formula	symmetry	case	theory	result
SrLi₄Se₂I₂	P4/mmm, tetragonal	-	RPBE	volume 31 Å³/atom
CuCo	P3m1, trigonal	-	PBE	volume 11 Å³/atom
NiCrS2Br2	-	sheet	AM05	net magnetic moment 0.5 μB/atom
SnTiBa₂O₆	P4/mmm, tetragonal	+1% equibiaxial strain in (001), other strain components zero	rigid-ion Morse (force field)	energy relative to the unstrained cell 2.880 meV/atom; mean in-plane stress, positive in tension 3.341 GPa
Al₂In₃P₅	R3m, rhombohedral	+0.8% [0001] uniaxial strain	GFN1-xTB (tight binding)	energy relative to the unstrained cell 0.481 meV/atom; uniaxial stress, positive in tension 0.784 GPa
ReSnS₂Se₂	P3m1, trigonal	-	r²SCAN+rVV10	density of states at the Fermi level 0.392 states/eV per atom
Pd₂LaGe₃	P6/mmm, hexagonal	-	PET-OMat-S (machine-learned potential)	elastic constant C44 14.26 GPa; Poisson's ratio (Hill average) 0.404; longitudinal speed of sound in a polycrystal 3.853 km/s; transverse speed of sound in a polycrystal 1.545 km/s; elastic Debye temperature 194.1 K
MoW₃	P2/m, monoclinic	-2.4% equibiaxial strain in (100), other strain components zero	rev-vdW-DF2	density of states within about 0.2 eV of the Fermi level 0.487 states/eV per atom; mean Fermi velocity 7.671 10⁵ m/s